DFT results

Formula  Case  Theory  Remark  log10 θeq of the intact molecule at 250 °C, neglecting reactions
amorphous HfO2 with 6.7 OH per nm²  tetrakis(dimethylamido)hafnium adsorbed on a full inhibitor layer of HCOOH (bound by HCOOH + OH* → CHO2* + H2O; 6.7 per nm²), less one molecule per cell,, 1.19 nm² cell, gas at 10 Pa  transition-state theory on HSE06-D3(BJ)//r2SCAN+rVV10  not checked against measurements; one patch of a glass that a learned potential made; with estimated vibrations  -8.4